According to r²SCAN, YPd3As2 (C2/m) has an average net Bader charge per Y atom of 1.82 e, an average net Bader charge per Pd atom of -0.33 e and an average net Bader charge per As atom of -0.42 e.
According to r²SCAN+rVV10, Ag2CsSbCl6 (#146) has an average net Bader charge per Cs atom of 0.88 e, an average net Bader charge per Ag atom of 0.61 e, an average net Bader charge per Sb atom of 1.68 e and an average net Bader charge per Cl atom of -0.63 e.
According to r²SCAN, Au3Ba6Sb (#11) has an average net Bader charge per Ba atom of 1.13 e, an average net Bader charge per Au atom of -1.62 e and an average net Bader charge per Sb atom of -1.91 e.
According to r²SCAN+rVV10, Ga2Pb5Cl12 (#12) has an average net Bader charge per Pb atom of 1.36 e, an average net Bader charge per Ga atom of 0.71 e and an average net Bader charge per Cl atom of -0.69 e.
According to r²SCAN, Sc5SiS4 (#87) has an average net Bader charge per Sc atom of 1.63 e, an average net Bader charge per Si atom of -1.96 e and an average net Bader charge per S atom of -1.55 e.
According to r²SCAN, Ba2Pt4CuGe3 (P-4m2) has an average net Bader charge per Ba atom of 1.31 e, an average net Bader charge per Pt atom of -0.92 e, an average net Bader charge per Cu atom of 0.17 e and an average net Bader charge per Ge atom of 0.31 e.
At the r²SCAN level, Cu2Fe2Sr3As4 (#13) shows an average net Bader charge per Sr atom of 1.41 e, an average net Bader charge per Fe atom of 0.60 e, an average net Bader charge per Cu atom of -0.14 e and an average net Bader charge per As atom of -1.29 e.
According to r²SCAN, Al3Co4Si (#123) has an average net Bader charge per Co atom of -1.64 e, an average net Bader charge per Al atom of 2.05 e and an average net Bader charge per Si atom of 0.40 e.
At the r²SCAN level, AgPd5Mn4 (#47) shows an average net Bader charge per Mn atom of 0.81 e, an average net Bader charge per Pd atom of -0.65 e and an average net Bader charge per Ag atom of 0.01 e.
According to r²SCAN, Cu9Mg2Sm (#194) has an average net Bader charge per Sm atom of 1.53 e, an average net Bader charge per Mg atom of 1.55 e and an average net Bader charge per Cu atom of -0.51 e.
According to r²SCAN, Sn3Pt2MgSr2 (#8) has an average net Bader charge per Sr atom of 1.36 e, an average net Bader charge per Mg atom of 1.43 e, an average net Bader charge per Pt atom of -1.86 e and an average net Bader charge per Sn atom of -0.14 e.
According to r²SCAN, IrRhTi2 (#65) has an average net Bader charge per Ti atom of 1.49 e, an average net Bader charge per Rh atom of -1.27 e and an average net Bader charge per Ir atom of -1.72 e.
According to r²SCAN, Pd8LaSr3 (#160) has an average net Bader charge per Sr atom of 1.31 e, an average net Bader charge per La atom of 1.47 e and an average net Bader charge per Pd atom of -0.68 e.
According to r²SCAN, Zr2Ru5AlB2 (P4/mbm) has an average net Bader charge per Zr atom of 1.70 e, an average net Bader charge per Ru atom of -0.90 e, an average net Bader charge per Al atom of 1.79 e and an average net Bader charge per B atom of -0.35 e.
According to r²SCAN, Rh5Zn4Ga (P4/mmm) has an average net Bader charge per Rh atom of -0.51 e, an average net Bader charge per Zn atom of 0.47 e and an average net Bader charge per Ga atom of 0.69 e.
At the r²SCAN level, Al2ZnLa2 (#12) shows an average net Bader charge per La atom of 1.18 e, an average net Bader charge per Zn atom of -1.08 e and an average net Bader charge per Al atom of -0.65 e.